First-principles data

Ti₆O (P3̄1m), -2% uniaxial strain along [11-20]
functional: CHGNet 0.3.0 (machine-learned potential)
E(ε) − E(0): 0.626 meV per atom
stress along the uniaxial loading direction (positive for tension): -0.652 GPa

chalcopyrite-type CuPN₂, +0.8% uniaxial strain along [001]
functional: AM05
E(ε) − E(0): 0.391 meV per atom
stress along the uniaxial loading direction (positive for tension): 1.655 GPa

L12 VPd₃, +2.25% uniaxial strain along [111], other dimensions held
functional: MEAM (force field)
remark: not the ground state
E(ε) − E(0): 7.330 meV per atom
stress along the uniaxial loading direction (positive for tension): 6.954 GPa

MgZn3Se3Te (Amm2), +3% biaxial strain in the (001) plane, other dimensions held
functional: GAM
E(ε) − E(0): 12.55 meV per atom
half-trace of the in-plane stress tensor (compression negative): 2.450 GPa

KNa₂Au₃P₂ (R3̄m), +1.5% shear strain between [1-100] and [0001]
functional: GGA-PBEsol
E(ε) − E(0): 0.263 meV per atom
shear stress σ_s: 0.248 GPa

MgHgZn2S4 (R3m), +2.4% biaxial strain in the (0001) plane, other dimensions held
functional: GGA-PBEsol
E(ε) − E(0): 10.95 meV per atom
half-trace of the in-plane stress tensor (compression negative): 3.242 GPa

hawleyite (cadmium(II) sulfide), +2.4% uniaxial strain along [111], other dimensions held
functional: GGA-PBEsol
E(ε) − E(0): 4.236 meV per atom
stress along the uniaxial loading direction (positive for tension): 2.275 GPa

NaLuO₂ (P6₃/mmc), +2% uniaxial strain along [1-100], other dimensions held
functional: r²SCAN
E(ε) − E(0): 4.021 meV per atom
stress along the uniaxial loading direction (positive for tension): 4.784 GPa

Ba₃Sr₄O₇ (Immm), -3.6% uniaxial strain along [001], other dimensions held
functional: optB88-vdW
E(ε) − E(0): 12.16 meV per atom
stress along the uniaxial loading direction (positive for tension): -5.737 GPa

SrCu2O2 (I41/amd), +1.6% uniaxial strain along [110]
functional: GGA-PBEsol
E(ε) − E(0): 0.663 meV per atom
stress along the uniaxial loading direction (positive for tension): 0.926 GPa

Ba₂ZrPbO₆ (Fm3̄m), +1% uniaxial strain along [111]
functional: MS0
E(ε) − E(0): 0.780 meV per atom
stress along the uniaxial loading direction (positive for tension): 1.851 GPa

K2NaH2F (Cm), -1.2% biaxial strain in the (001) plane
functional: r²SCAN
E(ε) − E(0): 0.831 meV per atom
half-trace of the in-plane stress tensor (compression negative): -0.616 GPa

Cu₂ZnGeTe₃S (Cm), +3.6% uniaxial strain along [010]
functional: PET-OMAD-S (machine-learned potential)
E(ε) − E(0): 6.550 meV per atom
stress along the uniaxial loading direction (positive for tension): 2.338 GPa

ScAl₂N₃ (I4̄m2), -2.25% uniaxial strain along [100], other dimensions held
functional: GGA-PBEsol
E(ε) − E(0): 6.492 meV per atom
stress along the uniaxial loading direction (positive for tension): -7.843 GPa

ordered Ga₀.₅Al₀.₅N (P4/nmm), +1.6% biaxial strain in the (001) plane
functional: r²SCAN
E(ε) − E(0): 5.945 meV per atom
half-trace of the in-plane stress tensor (compression negative): 6.467 GPa

BaMg₂O₃ (Immm), -2.25% biaxial strain in the (010) plane
functional: r²SCAN
E(ε) − E(0): 9.887 meV per atom
half-trace of the in-plane stress tensor (compression negative): -5.354 GPa